## InCaI3 (space group #63)
r²SCAN+rVV10 results
volumetric mass density: 4.591 g/cm^3
nearest-neighbor distance averaged over all atoms: 3.161 angstrom
lattice parameter a: 4.522 angstrom
lattice parameter b: 14.83 angstrom
unit-cell edge length c: 11.55 angstrom
minimum nearest-neighbour distance for In: 3.373 angstrom

## ZrP2O6F2 (space group #164)
r²SCAN+D3(BJ) results
modulus of rigidity (Hill average): 30.38 GPa
VRH-averaged elastic modulus E: 72.96 GPa
elastic stiffness c11: 177.8 GPa
elastic stiffness c12: 58.97 GPa
elastic stiffness c13: 20.38 GPa